Simulation summary

## bixbyite In2O3 in Ia-3, Mo on In's site, charge +1, spin 1, on the In site with 6 O at a mean 2.19 Å, about C2 symmetry, nucleus: In with 6 O at 2.17 to 2.27 Å, 3.38 Å from the atom with the most spin, mean of 2 alike
PBEsol on HSE06 geometries results
remark: the isotropic part lacks core polarization
¹¹⁵In isotropic hyperfine constant: 230 MHz
¹¹⁵In dipolar hyperfine coupling T (A∥ = A_iso + 2T): 1.51 MHz